DFT results

According to PBE, rock-salt InSe has a volume of 26.0 Å³ per atom. According to revPBE, Sn$_2$Au (space group I4/mmm, #139) (-3.6% biaxial strain in the (001) plane) (remark: doubtful: the k-mesh, or the interpolation on it, may be too coarse) has a density of states within about 0.2 eV of the Fermi level of 0.359 states/eV per atom and a mean Fermi velocity of 9.512 10⁵ m/s.